## orthorhombic Sc2NiPt2Cu in Ibam
r²SCAN results
formation enthalpy: -0.8 eV per atom

## monoclinic YNiTe2 in P2/m
r2SCAN+rVV10 results
formation enthalpy: -1.0 eV per atom

## rhombohedral MgVI6 in R-3m
r2SCAN+U+rVV10 results
formation enthalpy: -0.5 eV per atom

## tetragonal MnPaGe2O8 in I-4m2
r2SCAN+U results
formation enthalpy: -2.4 eV per atom

## Mg2(AsO4)F in Cc
r²SCAN results
formation enthalpy: -2.6 eV per atom

## cubic LiBa2PuO6 in Fm-3m
r²SCAN results
formation enthalpy: -2.8 eV per atom

## monoclinic CuAuSn6 in C2/m
r²SCAN results
formation enthalpy: 0.1 eV per atom

## orthorhombic TiMoGe4 in Cmmm
r²SCAN results
formation enthalpy: -0.2 eV per atom

## monoclinic Rb2InBr3 in C2/c
r2SCAN+rVV10 results
formation enthalpy: -1.5 eV per atom

## rhombohedral Fe3Ge2 in R-3m
r²SCAN results
formation enthalpy: 0.0 eV per atom

## Sr3Pd2Ag2Ge4 in Immm
r²SCAN results
formation enthalpy: -0.6 eV per atom

## tetragonal ZrRh5Al4 in P4/mmm
r²SCAN results
formation enthalpy: -1.1 eV per atom